[LAK on r²SCAN geometries] amorphous mixed oxide of indium, gallium and zinc in the atomic proportions 2:1:2, O atom (bonded to 3 In and 1 Zn; 2.90 Å from the defect) at an O vacancy (charge +2; the missing O was bonded to 3 In and 1 Zn; nearest metals In at 2.1 Å, Zn at 2.1 Å, In at 2.3 Å, In at 2.7 Å and In at 3.3 Å) (remark: such values missed their lab check; a learned potential made the glass): quadrupole coupling C_Q of ¹⁷O = -3.76 MHz